crystal  symmetry  method  remark  alloy formation enthalpy from the Imm2 parent compounds Pb₄SnSeTe₄ and Pb₄SnSeS₄ [meV per atom]
orthorhombic SnPb₄SeTe₃S  Imm2, no. 44  B3LYP  doubtful: it includes the strain energy of another functional's geometry  24.25
orthorhombic SnPb₄SeTeS₃  Imm2, no. 44  DFT (PBE)  doubtful: the cell and its end members may not have kept one structure  24.94